First-principles data

| Crystal | Space group | System | Method | Result |
|---|---|---|---|---|
| Zn2PbSeS3 | Cm | on the lattice of Zn2SnSeS3 | HSE06 | mean nearest-neighbour distance 2.385 Å; average distance from the Pb site to its 4 nearest neighbors 2.525 Å |
| TiCu2Al | F-43m | on the lattice of TiCu2Ga | r²SCAN | mean nearest-neighbour distance 2.589 Å; average distance from the Al site to its 8 nearest neighbors 2.589 Å |
| Mg2Zn2SeTe3 | P-4m2 | on the lattice of Cd2Zn2SeTe3 | HSE06 | mean nearest-neighbour distance 2.679 Å; average distance from the Mg site to its 4 nearest neighbors 2.792 Å |
| HgSn4SeTe4 | I4mm | on the lattice of PbSn4SeTe4 | r²SCAN | mean nearest-neighbour distance 3.004 Å; average distance from the Hg site to its 6 nearest neighbors 3.215 Å |